hexagonal MgFe2 (P63/mmc), (10-10) facet, thickness t = 12.4 Å by WC (remark: doubtful: it includes the strain energy of another functional's geometry) -> surface energy per unit area 1.73 J m⁻²
TaWMo (Fmm2), (100) surface, 6.4 Å film by PBEsol -> surface energy per unit area 3.87 J m⁻²